Calculated properties

Ag2Au8Ga [C2/m]
functional: DFT (r2SCAN)
average partial charge on silver by Bader partitioning: 0.26 e
average partial charge on gold by Bader partitioning: -0.16 e
average partial charge on gallium by Bader partitioning: 0.74 e

Li2MnRhO6 [C2]
functional: DFT (r2SCAN)
computed E_gap: 0.39 eV

Zr2Pd2InSb [I-42d]
functional: DFT (r2SCAN)
valence-band hole effective mass within the ab plane: 0.95 m₀
hole eff. mass (c direction): 1.2 m₀

La2IrPdP2O2 [P-4m2]
functional: DFT (r2SCAN)
5d orbital population per La atom (occupied states): 1.4
occupied La 5d band center relative to the Fermi level: -4.38 eV
4f orbital population per La atom (occupied states): 0.2
occupied La 4f band center relative to the Fermi level: -3.54 eV
5d orbital population per Ir atom (occupied states): 8.0
occupied Ir 5d band center relative to the Fermi level: -3.74 eV

Hf3NiCu2Al3 [P-62m]
functional: DFT (r2SCAN)
formation enthalpy: -0.55 eV/atom

La3Pt4Zn7 [C2/m]
functional: DFT (r2SCAN)
5d orbital population per La atom (occupied states): 2.5
occupied La 5d band center relative to the Fermi level: -2.80 eV
4f orbital population per La atom (occupied states): 0.2
occupied La 4f band center relative to the Fermi level: -2.09 eV
5d orbital population per Pt atom (occupied states): 9.2
occupied Pt 5d band center relative to the Fermi level: -3.35 eV

Ba3ScZr2O9 [P-3m1]
functional: DFT (r2SCAN)
shear modulus G: 85.5 GPa
modulus of elasticity in tension: 215 GPa
Poisson's ratio (μ): 0.26
crystal density: 5.85 g cm⁻³
K: 148 GPa
universal anisotropy index A^U: 0.09

LiIn4Cl5 [I4/m]
functional: r2SCAN+SOC
spin-splitting energy ΔE (VB): 0.00 meV
coefficient α of the SOC-induced valence-band spin splitting: 0.00 eV Å
energy separation of the spin-split conduction bands: 0.00 meV
conduction-band spin-splitting coefficient α: 0.00 eV Å

FeRhAl2 [P4/mmm]
functional: DFT (r2SCAN)
closest Fe–Al contact distance: 2.56 Å
closest Rh–Al contact distance: 2.56 Å

SrLa2O4 [Fd-3m]
functional: DFT (r2SCAN)
asymmetry parameter of the electric field gradient at O: 0.00
O quadrupolar coupling magnitude: 0.175 MHz
O NQR frequency ν_NQR (highest line): 0.052 MHz

SrCu6Ge2 [P4/mmm]
functional: DFT (r2SCAN)
ωp: 5.46 eV
rms band velocity at the Fermi level: 7.83 ×10⁵ m/s
resistivity–mean free path product (ρλ): 13.3 ×10⁻¹⁶ Ω m²
lowest plasma frequency ωp: 4.97 eV
largest intraband plasma frequency: 5.69 eV
ρλ product along the best axis: 12.1 ×10⁻¹⁶ Ω m²

V3W4Cr [P4/mmm]
functional: DFT (r2SCAN)
Im ε_inter at ħω = 0.5 eV: 45
Im ε_inter at ħω = 0.75 eV: 33
Im ε_inter at ħω = 1 eV: 34
Im ε_inter at ħω = 1.25 eV: 34
Im ε_inter at ħω = 1.5 eV: 29
Im ε_inter at ħω = 2 eV: 26